Computed values

Task: estimate the LDA result for cubic molybdenum disilicide (Fm-3m, #225) (remark: doubtful: it includes the strain energy of another functional's geometry).
Answer: energy per atom referenced to the P6222 structure 850.4 meV/atom

Task: estimate the r²SCAN result for tetragonal WSi2 (I4/mmm).
Answer: energy per atom referenced to the P6222 structure -72.14 meV/atom

Task: estimate the PET-OMat-S (machine-learned potential) result for trigonal titanium dioxide (P3221, #154).
Answer: energy per atom referenced to the P6222 structure 0.00 meV/atom

Q: What does GGA-PBE give for anatase-type tin dioxide?
A: The energy per atom referenced to the P6222 structure is -328.8 meV/atom.

Q: What does BKS (force field) give for α-quartz silica?
A: The energy per atom referenced to the P6222 structure is -11.43 meV/atom.

Q: What does PBEsol+D3(BJ) give for fluorite cadmium fluoride (Fm-3m, #225)?
A: The energy per atom referenced to the P6222 structure is -465.9 meV/atom.

Task: estimate the SevenNet-0 (machine-learned potential) result for rutile GeO2 (P42/mnm).
Answer: energy per atom referenced to the P6222 structure -47.20 meV/atom

Q: What does MACE-MPA-0 (machine-learned potential) give for tetragonal carbon dioxide (P42/mnm, #136)?
A: The energy per atom referenced to the P6222 structure is 654.9 meV/atom.